Calculated properties

## Ag1 Cu4 Li5 (Cmmm, #65)
PET-MAD-S 1.6 (machine-learned potential) results
remark: doubtful: the cell and its end members may not have kept one structure
enthalpy of mixing ΔH_mix from the I4/mmm end members Ag3Cu2 and Li3Cu2: -59.16 meV/atom